Computed values

YSc<sub>7</sub>Cr<sub>8</sub>Te<sub>8</sub>O<sub>48</sub> (space group P-1) was studied in r2SCAN+U, where its incompressibility equals 176 GPa.
Ni2Se (space group Cmcm) was studied in r2SCAN+rVV10, where its shear modulus μ equals 33 GPa and its E-modulus equals 82 GPa.